First-principles data

At the r2SCAN level, MgBe2Se3 in Cmc21 (temperature: 300) shows a lattice thermal conductivity along c at 300 K by the Boltzmann equation in r2SCAN of 20.40 W/(m K). According to r2SCAN, ZnHfN2 in Pna21 (temperature: 300, grain: 20) has a lattice thermal conductivity along c at 300 K by the Boltzmann equation in r2SCAN of 17.32 W/(m K). According to r2SCAN, Cd2SiS4 in I-42m has a lattice thermal conductivity along c at 300 K by the Boltzmann equation in r2SCAN of 5.42 W/(m K). At the r2SCAN level, stannite-type Cu2ZnSiTe4 (temperature: 300) shows a lattice thermal conductivity along c at 300 K by the Boltzmann equation in r2SCAN of 7.33 W/(m K). At the r2SCAN level, AgZnGaTe3 in C2221 (temperature: 300) shows a lattice thermal conductivity along c at 300 K by the Boltzmann equation in r2SCAN of 3.19 W/(m K). At the r2SCAN+D4 level, AlGeTe3 in R-3 (temperature: 300) shows a lattice thermal conductivity along c at 300 K by the Boltzmann equation in r2SCAN of 1.05 W/(m K). At the r2SCAN level, Sc2UO6 in P-31m (temperature: 300) shows a lattice thermal conductivity along c at 300 K by the Boltzmann equation in r2SCAN of 10.96 W/(m K). According to r2SCAN, Sr2SiS4 in P21 (temperature: 300) has a lattice thermal conductivity along c at 300 K by the Boltzmann equation in r2SCAN of 0.94 W/(m K). According to r2SCAN, spinel zinc cobaltite (temperature: 300) has a lattice thermal conductivity along c at 300 K by the Boltzmann equation in r2SCAN of 57.78 W/(m K). According to r2SCAN, AgZnGaS3 in I-42d (temperature: 300, grain: 20) has a lattice thermal conductivity along c at 300 K by the Boltzmann equation in r2SCAN of 2.15 W/(m K). According to r2SCAN+rVV10, Ga5As3S3 in Cm (temperature: 300, grain: 20) has a lattice thermal conductivity along c at 300 K by the Boltzmann equation in r2SCAN of 13.78 W/(m K). At the r2SCAN level, Ag2MgSiSe4 in Pc (temperature: 300) shows a lattice thermal conductivity along c at 300 K by the Boltzmann equation in r2SCAN of 0.46 W/(m K). At the r2SCAN+rVV10 level, Ge2Te3 in C2/m (temperature: 300, grain: 20) shows a lattice thermal conductivity along c at 300 K by the Boltzmann equation in r2SCAN of 0.34 W/(m K). According to r2SCAN, ZnAlSbTe in Pmn21 (temperature: 300, grain: 20) has a lattice thermal conductivity along c at 300 K by the Boltzmann equation in r2SCAN of 13.72 W/(m K). According to r2SCAN+rVV10, ZrGe2O6 in P42/mnm (temperature: 300) has a lattice thermal conductivity along c at 300 K by the Boltzmann equation in r2SCAN of 11.06 W/(m K). At the r2SCAN level, CuIn3P2S2 in P-4m2 (temperature: 300) shows a lattice thermal conductivity along c at 300 K by the Boltzmann equation in r2SCAN of 6.45 W/(m K).